Computed values

At the MACE-MPA-0 (machine-learned potential) level, ZrW2Mo3N6 [P312] shows a volume of 10.4 Å³ per atom.
According to GGA-PBEsol, orthorhombic Fe4Co3Ni [Pmmm, No. 47] has a volume of 11.0 Å³ per atom.